Simulation summary

With DFT (PBEsol), we obtain for AlFePtRh [Pmmm] (+3% uniaxial strain along [010]) an atomic volume of 13.6 Å³/atom.